Calculated properties

crystal  space group  theory  electron effective mass [mₑ]
Cd3 Mg1 O8 Sn4  No. 156  WC  0.71